| compound | space group | system | functional | energy of formation [eV] |
|---|---|---|---|---|
| C3Si2 | I-4m2 | V_C^{0} defect (site 4 of 4), C-rich case, periodic cell with 50 atoms | SevenNet-l3i5 (machine-learned potential) | 2.80 |
| AlAsGaN | P3m1 | As_Ga^{0} defect, 36-site supercell, all Δμ = 0 relative to the elemental phases | PET-OMat-S (machine-learned potential) | 1.54 |
| CGeMgS | Pmm2 | V_Ge^{0} defect, 32-site supercell, all Δμ = 0 relative to the elemental phases | r2SCAN meta-GGA | 4.72 |
| AlCu2InSe4 | P-3m1 | V_Al^{0} defect, 32-site supercell, all Δμ = 0 relative to the elemental phases | PET-OMat-S (machine-learned potential) | 3.45 |